Calculated properties

| Crystal | Symmetry | System | Functional | Result |
|---|---|---|---|---|
| orthorhombic SiGe | #58 | keeping the SiSn lattice | r2SCANh | computed smallest direct gap 0.242 eV |
| tetragonal HfTiGe2O8 | #82 | +0.8% biaxial strain parallel to (001) | DFT-HSE06 | computed smallest direct gap 4.259 eV; median energy of the optical transitions 9.501 eV |